SnKAs (space group P63mc) / HSE06@PBE / theoretical smallest direct gap: 0.683 eV
LaSeI (space group Pnma) / MN12-SX / theoretical smallest direct gap: 3.763 eV
KLaBaS3 (space group Cmcm) / HSE (remark: doubtful: the cell's symmetry or starting geometry may have kept it from a lower structure) / theoretical smallest direct gap: 2.944 eV
KBiSn2O6 (space group R3) / DSH / theoretical smallest direct gap: 4.764 eV / median energy of the optical transitions: 9.717 eV
ordered In0.4Ga0.6As (space group Imm2) / evGW0@r2SCAN / theoretical smallest direct gap: 0.887 eV; vs observed: In0.4Ga0.6As (alloy, F-43m): band gap 0.9 eV (polycrystal, direct, n-type, extrapolated to 0 K, optical absorption)
ordered Mg0.25Cd0.75Se0.25Te0.75 (space group R3m) / evGW0@r2SCAN / theoretical smallest direct gap: 1.999 eV
RbHg2InTe4 (space group I222) / DSH / theoretical smallest direct gap: 2.305 eV
ordered LiTa0.5Nb0.5O3 (space group R3) / evGW@r2SCAN / theoretical smallest direct gap: 6.015 eV